First-principles data

Calculations on wurtz-stannite Ag2CdS4Si with HSE06 yield a highest Γ-point phonon frequency without LO–TO splitting (HSE06) of 528 cm⁻¹, an absolute Raman efficiency of the dominant line in the 150 to 450 cm⁻¹ window at the HSE06 level of 272.8 10⁻⁹ per cm and steradian, a total Raman scattering efficiency in the 150–450 cm⁻¹ range (HSE06, LO modes excluded) of 1102.8 10⁻⁹ per cm and steradian, an integrated intensity of the strongest Raman peak between 150 and 450 cm⁻¹ relative to the whole spectrum (HSE06) of 20 % and a HSE06 frequency of the most intense Raman mode in the 150–450 cm⁻¹ range of 397 cm⁻¹.
With r2SCAN+rVV10, we obtain for Hf2Te3 (P6_3/mmc) a bulk modulus B of 34 GPa.